## β-Si₃N₄ [P6₃/m], N-site Se, S = 1/2 center of charge -2 and roughly C1 symmetry, on the N site coordinated by 3 Si at 1.74 Å on average
DD-PBE0 on HSE06 geometries results
remark: this charge is never the stable one
combined contribution of all nitrogen atoms to the net spin magnetisation: 0.24 electrons
combined contribution of all selenium atoms to the net spin magnetisation: 0.14 electrons
combined contribution of all silicon atoms to the net spin magnetisation: 0.62 electrons